Q: What does GLLB-SC give for Ba2PdPH (P2_1/m)?
A: The orientationally averaged effective hole mass (harmonic average) is 0.394 mₑ.

Task: estimate the DFT-r2SCAN result for MgAg2GeS4 (I-4) (remark: doubtful).
Answer: orientationally averaged effective hole mass (harmonic average) 0.848 mₑ

Q: What does DFT-r2SCAN give for NaAcPb2Se2S2 (Imm2)?
A: The orientationally averaged effective hole mass (harmonic average) is 0.319 mₑ and the E_mix (ref. NaAcPb2S4 and NaAcPb2Se4, both I-4m2) is 6.873 meV atom⁻¹.

Task: estimate the r2SCAN+D3(BJ) result for Al2AsSb (Pmc21).
Answer: orientationally averaged effective hole mass (harmonic average) 0.284 mₑ

Q: What does MS2 give for Sn3TeO4Br2 (Amm2)?
A: The orientationally averaged effective hole mass (harmonic average) is 0.745 mₑ.

Q: What does HLE16 give for AlN (Fm-3m)?
A: The orientationally averaged effective hole mass (harmonic average) is 0.618 mₑ.

Task: estimate the rVV10 result for Te2As2Se (R-3m) (remark: doubtful: the gap is so narrow that the bands may be inverted).
Answer: orientationally averaged effective hole mass (harmonic average) 0.147 mₑ

Q: What does DFT-r2SCAN give for Fr3HF2 (P-3m1)?
A: The orientationally averaged effective hole mass (harmonic average) is 7.467 mₑ.

Q: What does DFT (LDA) give for Sn2ZnO3 (Pmn2_1)?
A: The orientationally averaged effective hole mass (harmonic average) is 0.424 mₑ.

Task: estimate the optB88-vdW result for Cu2HfSe3 (P2_1/m).
Answer: orientationally averaged effective hole mass (harmonic average) 0.370 mₑ

Q: What does DFT-r2SCAN give for SrAc2S2H4 (I4/mmm)?
A: The orientationally averaged effective hole mass (harmonic average) is 0.494 mₑ.

Q: What does EV93 give for CsLuTe2 (R-3m)?
A: The orientationally averaged effective hole mass (harmonic average) is 0.370 mₑ.